Calculated properties

compound & system & method & remark & result \\
\hline
RuCl4* dissociating into RuCl3* and Cl* on Ru/Si-terminated RuSi (CsCl type) (110) precovered with 7.2 CH3 per square nanometre & 0.97 nm² surface supercell & harmonic transition-state theory on r2SCAN+rVV10//rev-vdW-DF2 & the same calculation in rev-vdW-DF2 missed its lab check on clean surfaces' barriers; the surface itself rearranges; the layer rearranges into a higher form than its reference, and a lower one may exist; the saddle has no imaginary mode on a rigid slab; may be too fast, as any rise to the separated fragments isn't counted; may be bound too weakly, as this method favours another spin & 200 °C forward rate constant, log10(k/s⁻¹) 3.0; 300 °C forward rate constant, log10(k/s⁻¹) 4.6; 400 °C forward rate constant, log10(k/s⁻¹) 5.8 \\
bond-breaking step IrF6* → IrF5* + F* on silicon-precovered iridium (211), 3.7 Si nm⁻² & 1.09 nm² surface supercell & harmonic transition-state theory on rev-vdW-DF2 & this method missed its lab check on clean surfaces' barriers; it may split as it lands; may be too fast, as any rise to the separated fragments isn't counted; further bonds break past the saddle & 200 °C forward rate constant, log10(k/s⁻¹) 12.5; 300 °C forward rate constant, log10(k/s⁻¹) 12.5; 400 °C forward rate constant, log10(k/s⁻¹) 12.5 \\
reaction Zr(CH3)* → Zr* + CH3* on Al-terminated D023-ZrAl3(110) & - & harmonic transition-state theory on r2SCAN+rVV10//rev-vdW-DF2 & the same calculation in rev-vdW-DF2 missed its lab check on barriers; the saddle has no imaginary mode on a rigid slab & 200 °C forward rate constant, log10(k/s⁻¹) 0.4; 300 °C forward rate constant, log10(k/s⁻¹) 2.2; 400 °C forward rate constant, log10(k/s⁻¹) 3.4; log10(k_rev/s⁻¹) at 300 °C, per site at unit coverages 7.2 \\
splitting of Mo(PF3)5* into Mo(PF3)4* and PF3* on the Mo5Si3(110) surface with silicon as the outermost layer & - & harmonic transition-state theory on rev-vdW-DF2 & this method missed its lab check on barriers & 200 °C forward rate constant, log10(k/s⁻¹) 7.5; 300 °C forward rate constant, log10(k/s⁻¹) 8.5; 400 °C forward rate constant, log10(k/s⁻¹) 9.1; log10(k_rev/s⁻¹) at 300 °C, per site at unit coverages -3.5 \\
the reaction CH2C* → CH2* + C* on Al/Cu-terminated η2-CuAl(001) (axes b < c < a) & - & harmonic transition-state theory on optB88-vdW//rev-vdW-DF2 & the same calculation in rev-vdW-DF2 missed its lab check on barriers & 200 °C forward rate constant, log10(k/s⁻¹) -7.8; 300 °C forward rate constant, log10(k/s⁻¹) -4.2; 400 °C forward rate constant, log10(k/s⁻¹) -1.7; log10(k_rev/s⁻¹) at 300 °C, per site at unit coverages -2.5 \\
surface reaction H2O(ads) + Cl(ads) → HCl(ads) + OH(ads) on Mo(110) bearing 5.3 preadsorbed Cl per nm² & 1.12 nm² surface supercell & harmonic transition-state theory on r2SCAN+rVV10//rev-vdW-DF2 & the same calculation in rev-vdW-DF2 missed its lab check on clean surfaces' barriers; the layer rearranges into a higher form than its reference, and a lower one may exist; the saddle has no imaginary mode on a rigid slab & log10 of the forward rate constant in s⁻¹ at 200 °C, per site at unit coverages 1.3; log10 of the forward rate constant in s⁻¹ at 300 °C, per site at unit coverages 3.3; log10 of the forward rate constant in s⁻¹ at 400 °C, per site at unit coverages 4.8 \\
reaction Rh(cod)(Cp)* → Rh(cyclo[CH2CH2CHCHCH2CHCHCH])(Cp)* + H* on Rh(111) precovered with 7.6 CO per nm² & 1.57 nm² cell, cod: 1,5-cyclooctadiene & harmonic transition-state theory on RPBE//rev-vdW-DF2 & the barrier may be too high, as the path starts above the reactants' lowest state; may be too fast, as any rise to the separated fragments isn't counted; the reactant is unbound in this method, so this means little & 200 °C forward rate constant, log10(k/s⁻¹) 7.0; 300 °C forward rate constant, log10(k/s⁻¹) 8.2; 400 °C forward rate constant, log10(k/s⁻¹) 9.0 \\
reaction Co(CO)3(NO)* → Co(CO)3* + NO* on Al/Co-terminated CoAl(110) precovered with 4.4 H per nm² & 0.91 nm² surface supercell & harmonic transition-state theory on rev-vdW-DF2 & this method missed its lab check on clean surfaces' barriers; the program warned about an electronic state; may be too fast, as any rise to the separated fragments isn't counted & 200 °C forward rate constant, log10(k/s⁻¹) 5.9; 300 °C forward rate constant, log10(k/s⁻¹) 7.2; 400 °C forward rate constant, log10(k/s⁻¹) 8.1; log10 of the reactive sticking coefficient at 300 °C, neglecting site blocking by the layer 0.0 \\
reaction Ru(PhEt)(chd)* → Ru(chd)* + PhEt* on Ru(10-15) precovered with 5.9 NH per nm² & 1.69 nm² cell, PhEt: ethylbenzene, chd: 1,3-cyclohexadiene & harmonic transition-state theory on RPBE//rev-vdW-DF2 & a bond is so stretched that an adsorbate may be little more than its pieces; the layer rearranges into a higher form than its reference, and a lower one may exist; an adsorbate's ring lies on the surface, and has nearly left its metal; it may split as it lands; the search may have missed a lower arrangement of the layer; may be too fast, as any rise to the separated fragments isn't counted; the reactant is unbound in this method, so this means little & 200 °C forward rate constant, log10(k/s⁻¹) 8.6; 300 °C forward rate constant, log10(k/s⁻¹) 9.4; 400 °C forward rate constant, log10(k/s⁻¹) 9.9 \\
C2H5* → CH3* + CH2* on the Mo/Si-terminated tetragonal MoSi2(110) surface & - & harmonic transition-state theory on optB88-vdW//rev-vdW-DF2 & the same calculation in rev-vdW-DF2 missed its lab check on barriers & 200 °C forward rate constant, log10(k/s⁻¹) -2.5; 300 °C forward rate constant, log10(k/s⁻¹) 0.3; 400 °C forward rate constant, log10(k/s⁻¹) 2.2; log10(k_rev/s⁻¹) at 300 °C, per site at unit coverages 0.3 \\
CHC* → C2* + H*, Al/Cu-terminated θ-CuAl2(101) & - & harmonic transition-state theory on r2SCAN+rVV10//rev-vdW-DF2 & the same calculation in rev-vdW-DF2 missed its lab check on barriers; the surface itself rearranges & 200 °C forward rate constant, log10(k/s⁻¹) -1.9; 300 °C forward rate constant, log10(k/s⁻¹) 0.8; 400 °C forward rate constant, log10(k/s⁻¹) 2.7; log10(k_rev/s⁻¹) at 300 °C, per site at unit coverages 3.4 \\
*Pt(CH2CHCH2) + *O → *Pt(CH2CCH2) + *OH on Pt(111) & - & harmonic transition-state theory on r2SCAN+rVV10//rev-vdW-DF2 & the same calculation in rev-vdW-DF2 missed its lab check on barriers & log10 of the forward rate constant in s⁻¹ at 200 °C, per site at unit coverages -1.4; log10 of the forward rate constant in s⁻¹ at 300 °C, per site at unit coverages 1.1; log10 of the forward rate constant in s⁻¹ at 400 °C, per site at unit coverages 2.9; log10(k_rev/s⁻¹) at 300 °C, per site at unit coverages 3.5 \\
the reaction Rh(CH2CHCH2)(CO)2* → Rh(CH2CCH2)(CO)2* + H* on Si-terminated MnP-type RhSi(011) (axes b < a < c) precovered with 3.8 CH2CHCH2 per nm² & 1.58 nm² cell & harmonic transition-state theory on optB88-vdW//rev-vdW-DF2 & the same calculation in rev-vdW-DF2 missed its lab check on clean surfaces' barriers; the layer has a lower arrangement that the search missed; the surface itself rearranges; the barrier may be too low, as DFT didn't follow the whole path; may be too fast, as any rise to the separated fragments isn't counted & 200 °C forward rate constant, log10(k/s⁻¹) -0.6; 300 °C forward rate constant, log10(k/s⁻¹) 1.9; 400 °C forward rate constant, log10(k/s⁻¹) 3.7 \\
the reaction WCl* → W* + Cl* on Si-terminated tetragonal WSi2(112) precovered with 12.1 Si per nm² & 1.24 nm² cell & harmonic transition-state theory on RPBE//rev-vdW-DF2 & the surface itself rearranges & 200 °C forward rate constant, log10(k/s⁻¹) 8.1; 300 °C forward rate constant, log10(k/s⁻¹) 8.9; 400 °C forward rate constant, log10(k/s⁻¹) 9.4 \\
reaction Si2Cl6* → 2 SiCl3* on Ni/Si-terminated NiSi(111) precovered with 7.8 Ni per nm² & 1.16 nm² surface supercell & harmonic transition-state theory on RPBE//rev-vdW-DF2 & an adsorbed state may be short-lived; the path may rise further; only an estimate, as no saddle converged; may be too fast, as any rise to the separated fragments isn't counted; the reactant is unbound in this method, so this means little & 200 °C forward rate constant, log10(k/s⁻¹) 12.1; 300 °C forward rate constant, log10(k/s⁻¹) 12.1; 400 °C forward rate constant, log10(k/s⁻¹) 12.1 \\
reaction SiH2I2* → SiHI2* + H* on Si-terminated IrSi(011) (axes b < a < c) precovered with 4.4 PF3 per nm² & 1.57 nm² surface supercell & harmonic transition-state theory on r2SCAN+rVV10//rev-vdW-DF2 & the same calculation in rev-vdW-DF2 missed its lab check on clean surfaces' barriers; the barrier may be too low, as DFT didn't follow the whole path & 200 °C forward rate constant, log10(k/s⁻¹) -1.9; 300 °C forward rate constant, log10(k/s⁻¹) 0.6; 400 °C forward rate constant, log10(k/s⁻¹) 2.3; log10 of the reactive sticking coefficient at 300 °C, neglecting site blocking by the layer -13.0 \\
reaction Hf(N(CH3)2)* → Hf(CH3NCH2)* + H* on Si-terminated HfSi(210) (axes b < c < a) & - & harmonic transition-state theory on r2SCAN+rVV10//rev-vdW-DF2 & the same calculation in rev-vdW-DF2 missed its lab check on barriers; the barrier may be too low, as DFT didn't follow the whole path & 200 °C forward rate constant, log10(k/s⁻¹) 5.6; 300 °C forward rate constant, log10(k/s⁻¹) 7.1; 400 °C forward rate constant, log10(k/s⁻¹) 8.1; log10(k_rev/s⁻¹) at 300 °C, per site at unit coverages 7.3 \\
surface reaction AlCl(ads) + H(ads) → Al(ads) + HCl(ads) on Al-terminated Ni2Al3(10-11) & - & harmonic transition-state theory on optB88-vdW//rev-vdW-DF2 & the same calculation in rev-vdW-DF2 missed its lab check on barriers; probably too high; only an estimate, as no saddle converged & log10 of the forward rate constant in s⁻¹ at 200 °C, per site at unit coverages -11.4; log10 of the forward rate constant in s⁻¹ at 300 °C, per site at unit coverages -6.8; log10 of the forward rate constant in s⁻¹ at 400 °C, per site at unit coverages -3.6; log10(k_rev/s⁻¹) at 300 °C, per site at unit coverages 9.9 \\
Si2H6* → SiH3SiH2* + H* on the Si-terminated Mo3Si(110) surface with 3.0 CO/nm² preadsorbed & 1.35 nm² surface supercell & harmonic transition-state theory on RPBE//rev-vdW-DF2 & an adsorbate has partly split; the saddle has no imaginary mode on a rigid slab & 200 °C forward rate constant, log10(k/s⁻¹) 12.3; 300 °C forward rate constant, log10(k/s⁻¹) 12.4; 400 °C forward rate constant, log10(k/s⁻¹) 12.4; log10(k_rev/s⁻¹) at 300 °C, per site at unit coverages 9.8 \\
reaction Ta((CH3)3CN)(N(CH3)2)2* → Ta((CH3)3CN)(N(CH3)2)* + N(CH3)2* on N-terminated ε-TaN(10-11) & - & harmonic transition-state theory on rev-vdW-DF2 & this method missed its lab check on barriers & 200 °C forward rate constant, log10(k/s⁻¹) 3.3; 300 °C forward rate constant, log10(k/s⁻¹) 5.1; 400 °C forward rate constant, log10(k/s⁻¹) 6.4; log10(k_rev/s⁻¹) at 300 °C, per site at unit coverages 4.1 \\
the reaction Ni(dmap)2* → Ni(dmap)* + dmap* on Al/Ni-terminated NiAl(110) precovered with 1.8 CH3CH(CH2)CH3 per nm² & 1.64 nm² cell, dmap: 1-dimethylamino-2-propoxide & harmonic transition-state theory on RPBE//rev-vdW-DF2 & the path may rise further; only an estimate, as no saddle converged; may be too fast, as any rise to the separated fragments isn't counted; DFT didn't follow the whole path & 200 °C forward rate constant, log10(k/s⁻¹) 10.7; 300 °C forward rate constant, log10(k/s⁻¹) 11.2; 400 °C forward rate constant, log10(k/s⁻¹) 11.5 \\
SiI3CH3* → SiI2CH3* + I* on the Si/Ti-terminated C54-TiSi2(131) surface (lattice parameters a < b < c) & - & harmonic transition-state theory on r2SCAN+rVV10//rev-vdW-DF2 & the same calculation in rev-vdW-DF2 missed its lab check on barriers; an adsorbate has partly split; it probably has a faster way to split; further bonds break past the saddle & 200 °C forward rate constant, log10(k/s⁻¹) 12.2; 300 °C forward rate constant, log10(k/s⁻¹) 12.2; 400 °C forward rate constant, log10(k/s⁻¹) 12.2 \\
Mo(NH3)P* → MoP* + NH3* on the Mo/N-terminated β-Mo2N(001) surface & - & harmonic transition-state theory on RPBE//rev-vdW-DF2 & - & 200 °C forward rate constant, log10(k/s⁻¹) 2.5; 300 °C forward rate constant, log10(k/s⁻¹) 4.2; 400 °C forward rate constant, log10(k/s⁻¹) 5.5 \\
reaction Co(tmeda)Cl2* → CoCl2* + tmeda* on Co/Si-terminated CoSi(100) precovered with 6.4 Cl per nm² & 1.56 nm² cell, tmeda: tetramethylethylenediamine & harmonic transition-state theory on RPBE//rev-vdW-DF2 & the barrier may be far too high, as the path may not begin at the reactant's lowest pose; only an estimate, as no saddle converged; may be too fast, as any rise to the separated fragments isn't counted; the reactant is unbound in this method, so this means little & 200 °C forward rate constant, log10(k/s⁻¹) 4.5; 300 °C forward rate constant, log10(k/s⁻¹) 6.0; 400 °C forward rate constant, log10(k/s⁻¹) 7.1 \\